First-principles data

formula  symmetry  system  functional  remark  result
orthorhombic ordered W0.75Mo0.25O3  Pmm2, no. 25  -0.75% (100) biaxial strain  DFT-PBEsol  -  lattice constant a 5.354 Å; lattice constant b 10.56 Å; lattice constant c 3.907 Å; density 6.307 g/cm³; mean distance to the nearest neighbour 1.826 Å; shortest distance from O to its first shell of neighbours 1.720 Å
orthorhombic PbSnSe2  Pmn21, no. 31  -  DFT (LDA)  doubtful: it includes the strain energy of another functional's geometry  energy of formation -0.4 eV/atom
tetragonal Ta2CaSrO6  I-42m, no. 121  under 12 GPa  DFT-PBEsol  -  volume 12 Å³/atom
cubic Pd6FeMn  Fm-3m, no. 225  -1.5% (001) biaxial strain  CHGNet 0.3.0 (machine-learned potential)  -  energy relative to the unstrained cell 1.655 meV/atom; mean in-plane stress, positive in tension -1.127 GPa